Computed values

We ran DFT-r2SCAN on the (101) surface of SmCuP2 (I4/mmm) (ending in P over Cu) and found that its WF is 4.03 eV.